compound; symmetry; system; method; remark; substitution energy [eV]
stannite Cu2HgSiTe4; I-42m; Sn substituting for Cu, 1 in 8; HSE06; doubtful: it includes the strain energy of another functional's geometry; 2.25
Y4SiAsS2; P2/m; Sn substituting for Si, 1 in 4; LDA; doubtful: it includes the strain energy of another functional's geometry; 0.58
tetragonal Ni3PtSi2; P4mm, #99; Ge_Si defect (next to 5 Ni and 4 Pt), 1 in 8; PET-OMAD-S (machine-learned potential); -; 0.80
BaPtAs2O8; C2/m; Sb substituting for As, 1 in 6; HSE06; doubtful: two programs disagree under PBEsol; 1.14
Mg2Zn5S7; R3m; Ag substituting for Mg (site 2 of 2), 1 in 6; HSE06; doubtful: it includes the strain energy of another functional's geometry; 4.32
monoclinic aluminium niobate; -; Zr_Al defect, 1 in 6; PET-OMat-S+D3(BJ) (machine-learned potential); -; -0.59
triclinic SnSi6C4Ge3; P1, #1; Al_Si defect (site 1 of 6), 1 in 18; LDA; doubtful: it includes the strain energy of another functional's geometry; -1.56
monoclinic Ta2GeO6; Cc, #9; S_O defect (site 4 of 6), 1 in 24; HSE06; -; 4.73
trigonal Sn2GeS2Se4; P3m1, #156; Bi_Sn defect (next to 3 S and 3 Se), 1 in 8; r²SCAN+D3(BJ)-ATM; -; 1.32
monoclinic Cu8YMg3; Cm, #8; Ni_Cu defect (site 1 of 4), 1 in 24; r2SCAN; -; -0.16
L12 FePd3; Pm-3m; Ru substituting for Fe, 1 in 8; r2SCAN; doubtful: it includes the strain energy of another functional's geometry; 1.05
triclinic TiZrHf2S8; P1, #1; N_S defect (site 8 of 8), 1 in 16; SevenNet-0+D3(BJ) (machine-learned potential); -; 1.44
trigonal mercury polonide; P3_121, #152; Cu_Hg defect, 1 in 12; SCAN; doubtful: it includes the strain energy of another functional's geometry; 0.46
trigonal Hf3S2Te4; P3m1, #156; As_Te defect (site 1 of 4), 1 in 16; BEEF-vdW; -; 0.61
monoclinic Sn3HfO8; P2, #3; F_O defect (site 4 of 4), 1 in 16; LDA; doubtful: it includes the strain energy of another functional's geometry; 0.79
monoclinic CuLaS2; P2_1/c, #14; As_S defect (3-fold site), 1 in 16; MACE-MPA-0+D3(BJ) (machine-learned potential); -; 1.68